Calculated properties

triclinic BaGe₇As₆P₆ (P-1) was studied in r2SCAN meta-GGA (remark: doubtful), where its electron effective mass equals 0.55 m₀.
monoclinic SrVSbO₆ (Cm) was studied in AK13 (remark: doubtful), where its electron effective mass equals 6.88 m₀.
rhombohedral Ga₃B₂NP₄ (R3m) was studied in HISS+SOC, where its electron effective mass equals 0.26 m₀.
monoclinic Y₄Ag₄SeS₃Te₄ (Pm) was studied in DFT (PBEsol), where its electron effective mass equals 0.60 m₀.
Within r²SCAN+D3(BJ), rhombohedral InGaSTe (R3m) is found to have an electron effective mass of 0.15 m₀.
Within r2SCAN meta-GGA, HfSn3O8 (P2) is found to have an electron effective mass of 0.30 m₀.
La2Hf2O5Se2 (I4/mmm) was studied in DFT (PBEsol), where its electron effective mass equals 0.58 m₀.
Within vdW-DF-cx, monoclinic K₂Li₂PbO₄ (C2/m) is found to have an electron effective mass of 0.44 m₀.
Within r2SCAN meta-GGA, triclinic Ru₄SbAs₃S₄ (P1) (remark: doubtful) is found to have an electron effective mass of 1.72 m₀.
Within r2SCAN meta-GGA, monoclinic Pb₃SnTe₃S (Cm) is found to have an electron effective mass of 0.18 m₀.
monoclinic Ba₅SrS₃I₆ (Cm) was studied in r²SCAN+D3(BJ) (remark: doubtful), where its electron effective mass equals 0.86 m₀.
triclinic ordered MgAs₀.₇₅P₁.₂₅ (P1) was studied in GLLB-SC, where its electron effective mass equals 0.52 m₀.